Calculated properties

HSE06 run on chalcopyrite silver indium ditelluride, indium-site lutetium, on 1 of 8 sublattice sites finished: calculated largest spacing between adjacent energy levels near the Fermi level = 1.173 eV, calculated E_LUMO − E_HOMO = 1.173 eV; vs experiment: undoped AgInTe2 (chalcopyrite, I-42d): band gap = 0.96 eV
HSE06 run on tetragonal BaYB₁₂ in P4/mmm, No. 123, boron-site gallium (site 1 of 3), on 1 of 24 sublattice sites finished: substitution energy = 2.70 eV
rVV10 run on rhombohedral NiTe (nickel monotelluride) in R3m, No. 160, 2D sheet, 2-layer stack finished: energy of cleavage = 0.64 J m⁻²
HSE06 run on Ag2CdHg3Al2S8 in C2 finished: mean atomic volume = 23.9 Å³ per atom
r2SCAN run on tetragonal Ti₂SiAs₃ in P4̄m2, No. 115 finished: a-axis length = 3.520 angstrom, c = 7.814 angstrom
MACE-MPA-0 (machine-learned potential) run on D019 WCo₃ in P6₃/mmc, No. 194, cobalt-site lithium, on 1 of 18 sublattice sites finished: substitution energy = 1.40 eV
LDA run on tetragonal Hf₃TiIn₂Al₂ in I4mm, No. 107 finished: electronic density of states near the Fermi level (within about 0.4 eV) = 0.708 states/eV per atom
r²SCAN+rVV10 run on hexagonal La₄MnOS₆ in P6₃mc, No. 186, oxygen-site nitrogen, on 1 of 4 sublattice sites (remark: not the ground state) finished: total magnetization of the cell = 19 Bohr magnetons, largest local spin magnetic moment μ_spin = 4.357 Bohr magnetons
r2SCAN run on Ag8Sn3 in C2/m, (100) surface, 13.6 Å film finished: vacuum work function = 4.22 eV
MVS run on (1 0 0) monoclinic RbAuSeS₂ surface in C2/c, No. 15, 9.1-Å-thick slab (remark: doubtful: the cells may differ in a second way, such as a distortion that only some of them made, so their differences needn't come from the stated change) finished: CBM depth below vacuum = 2.95 eV
PBEsol run on orthorhombic Ba₂Cu₂S₃O in Fmmm, No. 69 (remark: doubtful: the cell and its end members may not have kept one structure) finished: formation energy referenced to the P4/mmm phases of BaCuO₂ and BaCuS₂ = 87.68 meV per atom
r²SCAN+SOC run on tetragonal Pd₂AuGa₂ in P4/mbm, No. 127, gold-site cadmium, on 1 of 6 sublattice sites (remark: doubtful) finished: electronic density of states near the Fermi level (within about 0.4 eV) = 0.256 states/eV per atom
HSE06 run on monoclinic MgPb₄S₄Se in C2/m, No. 12 finished: calculated largest spacing between adjacent energy levels near the Fermi level = 1.103 eV, calculated E_LUMO − E_HOMO = 1.103 eV
HISS run on GaVO4 in C2/m, (001) surface, 18.6 Å film finished: calculated band-gap energy = 4.32 eV
PBEsol run on Ta₆Nb, (100)-cut slab, film thickness ~10 Å, {210}-oriented with respect to the parent cubic axes, Zr in place of the outermost Ta finished: calculated band-gap energy = 0.00 eV
HSE06 run on monoclinic CaRuZn in C2/m, No. 12, calcium-site zirconium, on 1 of 12 sublattice sites (remark: doubtful: this method may have relaxed the cell to another structure than the given one) finished: electronic density of states near the Fermi level (within about 0.4 eV) = 0.421 states/eV per atom
optB86b-vdW run on orthorhombic La₂Ir₅B₄ in Fmmm, No. 69, neutral vacant iridium site (site 1 of 3), 33 atoms per supercell, pure elements as reference (remark: doubtful: it includes the strain energy of another functional's geometry) finished: energy of formation = 3.62 eV
LDA run on HfZr3S8 in R-3m, sheet, 2 layers finished: CBM depth below vacuum = 5.63 eV
r2SCAN run on In₃GaTe₄, 2D sheet (remark: doubtful) finished: CBM depth below vacuum = 4.00 eV
PBEsol run on Ni2CuAl2 in P3m1, (11-20) surface, 5.9 Å film finished: E_surf = 1.78 J m⁻²
PBEsol run on trigonal HfNb₂V₃N₆ in P3m1, No. 156, neutral hafnium-on-niobium antisite (site 2 of 2), 48 atoms per supercell, pure elements as reference finished: energy of formation = -0.59 eV
PBEsol run on tetragonal ZrRuAu₂ in P4/mmm, No. 123, neutral gold-on-ruthenium antisite, 32 atoms per supercell, pure elements as reference finished: energy of formation = 1.21 eV
LDA run on In3Ga3P4Sb2 in P1, neutral Ga vacancy (next to 1 In, 1 P and 2 Sb), 36-atom cell finished: electronic density of states near the Fermi level (within about 0.4 eV) = 0.261 states/eV per atom
r²SCAN+D3(BJ)-ATM run on Ta2AuAl in Immm, Pt substituting for Au, 1 in 9 finished: electronic density of states near the Fermi level (within about 0.4 eV) = 0.560 states/eV per atom